Simulation summary

compound, method, electron barrier from the first layer into the second [eV], computed first layer's gap [eV], computed second layer's gap [eV]
"InxGa1−xN (x = 0.125)/In0.1875Al0.4375Ga0.375N heterojunction, pseudomorphic on GaN(0001)", HSE06 with spin–orbit coupling, 0.321, 2.75, 3.27